Computed values

## Ni substituting for Ru at the Σ9 (221)[1-10] symmetric tilt grain boundary in CsCl-type RuAl, 3.75 solute atoms per nm²
DFT-r2SCAN results
remark: the solute's site lies off the boundary plane
minimum Ni-Al internuclear distance: 2.28 Å
minimum Ni-Ru internuclear distance: 2.85 Å
Bader charge on the nickel solute: -1.32 e
expansion normal to the boundary relative to the clean boundary: -0.06 Å

## substitutional Ni on Sc sites at the Σ5 (310)[001] STGB in L1₂ Al3Sc, 0.95 solute atoms per nm²
DFT-r2SCAN results
minimum Ni-Al internuclear distance: 2.30 Å
minimum Ni-Sc internuclear distance: 2.63 Å
expansion normal to the boundary relative to the clean boundary: -0.02 Å